Simulation summary

| Formula | Space group | Functional | Result |
|---|---|---|---|
| InAlO₃ | R3̄c, no. 167 | PBE | Debye temperature ΘD from the average sound velocity 521.6 K |
| Ti₄Al₂CN | P3̄m1, no. 164 | PBEsol | formation energy -1.03 eV atom⁻¹ |